Calculated properties

Q: What does LDA give for ScNbN2 (P-6m2) (remark: doubtful: it includes the strain energy of another functional's geometry)?
A: The total-energy difference E − E(ordered P63/mmc) is 177.8 meV/atom.

Q: What does LDA give for Fe3Cu (Pmm2) (remark: doubtful)?
A: The total-energy difference E − E(ordered P63/mmc) is 2.809 meV/atom.

Q: What does LDA give for Mg1 Mo1 N2 (P-6m2, no. 187) (remark: doubtful: it includes the strain energy of another functional's geometry)?
A: The total-energy difference E − E(ordered P63/mmc) is 462.7 meV/atom.

Q: What does HSE06 give for Sc2GeTe (P3m1) (P3m1 order with 38% unlike pairs) (remark: doubtful: it includes the strain energy of another functional's geometry)?
A: The total-energy difference E − E(ordered P63/mmc) is 142.0 meV/atom.

Task: estimate the LDA result for Mo1 P2 V1 (P-3m1, no. 164) (remark: doubtful: it includes the strain energy of another functional's geometry).
Answer: total-energy difference E − E(ordered P63/mmc) 37.63 meV/atom

Task: estimate the HSE06 result for Y2AsSb (P-3m1) (remark: doubtful: it includes the strain energy of another functional's geometry).
Answer: total-energy difference E − E(ordered P63/mmc) 36.54 meV/atom

Task: estimate the MACE-MPA-0 (machine-learned potential) result for Li1 O2 Ta1 (P3m1, no. 156) (P3m1 ordering, 25% unlike pairs).
Answer: total-energy difference E − E(ordered P63/mmc) 484.5 meV/atom